Simulation summary

Q: What does r2SCAN give for ordered Sn1.5Ge0.5C in I-4m2?
A: The energy of formation is 0.6 eV/atom.